## amorphous In-Ga-Zn oxide (In:Ga:Zn = 1:3:6), In atom (bonded to 6 O at 2.07 to 2.30 Å), defect-free, quenched sample 2
r2SCAN with semicore states results
remark: such values missed their lab check, which had only other elements; a learned potential made the glass
¹¹⁵In NMR quadrupolar coupling parameter C_Q: 273 MHz

## the gas-phase reaction Si(iBu)(OMe)3 → SiH(OMe)3 + Me2C=CH2
ωB97M-V//PBE0-D3(BJ) results
remark: not checked against measurements
ΔH_298K for the reaction: 119.7 kJ mol⁻¹
Gibbs energy change on reaction at 298 K and 1 bar: 64 kJ mol⁻¹
Gibbs energy change on reaction at 500 K and 1 bar: 25 kJ mol⁻¹
Gibbs energy change on reaction at 700 K and 1 bar: -14 kJ mol⁻¹

## formation of cyclo[C(CH2CH3)CH2CH2CH2CH2]* and H* from cyclo[CH(CH2CH3)CH2CH2CH2CH2]* on the Rh(111) facet
RPBE//rev-vdW-DF2 results
remark: not checked against measurements
reaction energy for separately adsorbed reactants and products: 0.55 eV

## gaseous SnH3(NH2), name: amidotrihydridotin
ωB97M-V//ωB97X-D3(BJ) results
remark: not checked against measurements; the ion is at best metastable
EA_ad: -0.34 eV
anion vertical detachment energy: 0.94 eV

## (211) iridium surface (space group Fm-3m)
rev-vdW-DF2 results
remark: not checked against measurements
vacuum work function: 5.51 eV
lab value: Ir (fcc, Fm-3m): work function 5.27 eV (298 K)

## orthorhombic Pca2₁ HfO2, stress-free, uniform polarization reversal with the polar and spacer layers swapping roles
DFT (PBEsol) results
remark: not checked against measurements; another path to the same state is lower
ΔEsw (switching barrier): 90.3 meV per formula unit

## perovskite phase of PbTiO3, (001) film at -3% biaxial strain, space group P4mm
DD-PBE0 on r2SCAN+rVV10 geometries results
remark: not checked against measurements; functionals give different forms of the perovskite cell
theoretical band-gap energy: 2.85 eV

## gas-phase dissociative ionization e⁻ + ZrCl(OMe) → Zr(OMe) + Cl⁺ + 2 e⁻
ωB97M-V//ωB97X-D3(BJ) results
remark: not checked against measurements; a ground state's spin is unsure
thermodynamic energy threshold E_thr at 0 K: 18.07 eV